{"formula": "MgZnO2", "sg": "P-3m1", "case": "-2.4% uniaxial strain along [11-20]", "xc": "GGA-PBEsol", "lowest optical phonon at the zone centre (negative if imaginary) [cm⁻¹]": 78.82}
{"formula": "magnetite (ferrosoferric oxide)", "sg": "No. 227", "case": "+1% uniaxial strain along [001]", "xc": "GGA-PBEsol", "density [g/cm³]": 5.431, "mean distance to the nearest neighbour [Å]": 1.905, "shortest distance from O to its first shell of neighbours [Å]": 1.857, "longest distance from O to its first shell of neighbours [Å]": 2.041, "mean transverse strain [%]": -0.370, "experiment": "unstrained Fe3O4 (Fd-3m): density = 5.18 g/cm³ (298 K)"}
{"formula": "WMoS2Se2", "sg": "No. 6", "xc": "PBE+D3(BJ)", "volume [Å³ per atom]": 18.6}
{"formula": "SnGe", "sg": "No. 186", "case": "+1.6% uniaxial strain along [11-20]", "xc": "GGA-PBE", "mean transverse strain [%]": -0.335}